Simulation summary

RPBE gives a dangling bond on an In atom bonded to two As and one O, close to the interface of In-terminated InAs(001) with HfO2 (0.3 Å into the InAs from interface 1, the upper cation-terminated (001) face of InAs against HfO2, total charge 0, reaction: among the atoms of In• + HF, a step that breaks As-In and F-H and forms As-H) (remark: one path at one site in one model; not checked against measurements) a relative energy of the initial state (zero: separated neutral dangling bond and HF gas molecule) of 0.54 eV and an EFS relative to neutral DB + HF(g) of 0.25 eV. r²SCAN+rVV10 predicts that a Ge dangling bond (backed by two Ge and one Si) near the interface of SiO2 on relaxed Si0.25Ge0.75(001) (0.5 Å into the Si0.25Ge0.75 from interface 2, total charge 0, reaction: Ge• + HF → Ge-F + H) (remark: one path at one site in one model; the released atom ends up bonded, not free; not checked against measurements) has a relative energy of the initial state (zero: separated neutral dangling bond and HF gas molecule) of -0.30 eV, an ETS relative to neutral DB + HF(g) of 0.89 eV and an EFS relative to neutral DB + HF(g) of -0.47 eV. DFT (r2SCAN) gives a near-interface Ga dangling bond with three N back-bonds at Si3N4 on both polar faces of GaN (0.6 Å into the GaN from interface 1, the Ga face, (0001), of GaN against Si3N4, total charge 0, reaction: Ga• + HF → Ga-F + H) (remark: one path at one site in one model; the released atom ends up bonded, not free; an end point may not be fully relaxed; not checked against measurements) a relative energy of the initial state (zero: separated neutral dangling bond and HF gas molecule) of 0.57 eV.